Ni<sub>2</sub>ZrMg (space group Fm-3m, #225), shear strain of +2.25% between the [001] and [110] directions by DFT-PBEsol => electronic DOS in a window of about ±0.2 eV centered on the Fermi energy 0.709 states/eV per atom, mean Fermi velocity ⟨v<sub>F</sub>⟩ 4.533 10⁵ m/s, E(ε) − E(0) 1.695 meV/atom, τ 1.574 GPa
CuNi (space group I4<sub>1</sub>/amd, #141) by PBEsol+SOC => electronic DOS in a window of about ±0.2 eV centered on the Fermi energy 1.369 states/eV per atom
SrRu2As2 (space group I4/mmm) by WC => electronic DOS in a window of about ±0.2 eV centered on the Fermi energy 0.363 states/eV per atom
Rh<sub>3</sub>Ir (space group I4/mmm, #139) by optB88-vdW => electronic DOS in a window of about ±0.2 eV centered on the Fermi energy 1.252 states/eV per atom, mean Fermi velocity ⟨v<sub>F</sub>⟩ 4.795 10⁵ m/s
Rh2GaGe (space group Fm-3m) by DFT (LDA) => electronic DOS in a window of about ±0.2 eV centered on the Fermi energy 0.939 states/eV per atom, mean Fermi velocity ⟨v<sub>F</sub>⟩ 2.839 10⁵ m/s
Mg2Sc2Ag3Zn (space group P-4m2) by r2SCAN+SOC => electronic DOS in a window of about ±0.2 eV centered on the Fermi energy 0.587 states/eV per atom
La<sub>3</sub>N<sub>2</sub> (space group R-3m, #166) by HSE06+D3(BJ) => electronic DOS in a window of about ±0.2 eV centered on the Fermi energy 0.481 states/eV per atom, Voigt–Reuss–Hill shear modulus 15.58 GPa, E<sub>Hill</sub> 43.28 GPa, elastic modulus C<sub>11</sub> 127.7 GPa, elastic modulus C<sub>12</sub> 54.46 GPa, elastic modulus C<sub>13</sub> 25.06 GPa
W4Ag (space group I4/m) by MS-PBEl (remark: doubtful: the average over energy may be far from the value at the Fermi level itself, and can even change the other way) => electronic DOS in a window of about ±0.2 eV centered on the Fermi energy 0.736 states/eV per atom
ordered V<sub>3</sub>Al<sub>0.5</sub>Ga<sub>0.5</sub> (space group Pm-3, #200), fixed V<sub>6</sub>AlSn cell by DFT-PBEsol => electronic DOS in a window of about ±0.2 eV centered on the Fermi energy 1.846 states/eV per atom, spin polarization ratio near the Fermi energy -2.77 %, largest local spin magnetic moment μ<sub>spin</sub> 0.188 μ_B
BaCuAgSnGe (space group Imm2) by HSEsol => electronic DOS in a window of about ±0.2 eV centered on the Fermi energy 0.306 states/eV per atom
BiAg<sub>3</sub>S<sub>2</sub>Te<sub>2</sub> (space group C2, #5) by rMGGAC => electronic DOS in a window of about ±0.2 eV centered on the Fermi energy 0.412 states/eV per atom
TaHf<sub>5</sub> (space group P-62m, #189) by DFT-PBEsol => electronic DOS in a window of about ±0.2 eV centered on the Fermi energy 1.240 states/eV per atom
Ni<sub>2</sub>PtCo (space group P4/mmm, #123) by DFT-PBEsol => electronic DOS in a window of about ±0.2 eV centered on the Fermi energy 1.411 states/eV per atom, mean Fermi velocity ⟨v<sub>F</sub>⟩ 2.699 10⁵ m/s, spin polarization ratio near the Fermi energy -69.55 %, Voigt–Reuss–Hill shear modulus 113.0 GPa, E<sub>Hill</sub> 292.7 GPa, elastic modulus C<sub>11</sub> 340.3 GPa
V<sub>4</sub>SiC<sub>2</sub>S (space group P-6m2, #187), fixed Ti<sub>4</sub>SiC<sub>2</sub>S cell by DFT (r2SCAN) => electronic DOS in a window of about ±0.2 eV centered on the Fermi energy 0.777 states/eV per atom
AlRu<sub>2</sub>Sc<sub>3</sub> (space group P4/mmm, #123) by r2SCAN+D3(BJ) => electronic DOS in a window of about ±0.2 eV centered on the Fermi energy 0.467 states/eV per atom
Ag<sub>5</sub>Si (space group P-62m, #189) by MN12-SX => electronic DOS in a window of about ±0.2 eV centered on the Fermi energy 0.292 states/eV per atom
TaTi<sub>3</sub>N (space group Pm-3m, #221) by DFT (r2SCAN) => electronic DOS in a window of about ±0.2 eV centered on the Fermi energy 0.521 states/eV per atom
MnTa<sub>3</sub> (space group Cmmm, #65) by r2SCAN+rVV10 => electronic DOS in a window of about ±0.2 eV centered on the Fermi energy 0.762 states/eV per atom, mean Fermi velocity ⟨v<sub>F</sub>⟩ 4.854 10⁵ m/s
ZrNiSi (space group P4/nmm) by rMS-RPBEl => electronic DOS in a window of about ±0.2 eV centered on the Fermi energy 0.573 states/eV per atom
La<sub>2</sub>Ca<sub>3</sub> (space group R-3m, #166), at a pressure of 2 GPa by DFT-PBEsol => electronic DOS in a window of about ±0.2 eV centered on the Fermi energy 1.393 states/eV per atom
Ir5Rh (space group P4/mmm) by LDA (VWN) => electronic DOS in a window of about ±0.2 eV centered on the Fermi energy 0.972 states/eV per atom
FeNb<sub>5</sub> (space group Cmmm, #65) by SCAN+rVV10 => electronic DOS in a window of about ±0.2 eV centered on the Fermi energy 0.702 states/eV per atom
InZnAgMn (space group P4mm, #99), -2.25% uniaxial deformation along [110], cell otherwise fixed by hybrid DFT (HSE06) (remark: doubtful: it relaxed to a cell whose proportions differ from the given one's by over 8%) => electronic DOS in a window of about ±0.2 eV centered on the Fermi energy 0.277 states/eV per atom, spin polarization ratio near the Fermi energy -15.85 %, largest local spin magnetic moment μ<sub>spin</sub> 4.247 μ_B, E(ε) − E(0) 3.573 meV/atom, axial stress under uniaxial loading (tensile positive) -2.990 GPa
CsCl-type PdLi (space group Pm-3m, #221), (111)-plane biaxial strain: +1% by hybrid DFT (HSE06) => electronic DOS in a window of about ±0.2 eV centered on the Fermi energy 0.164 states/eV per atom, mean Fermi velocity ⟨v<sub>F</sub>⟩ 13.83 10⁵ m/s, E(ε) − E(0) 0.941 meV/atom, avg. in-plane stress (+ = tension) 1.266 GPa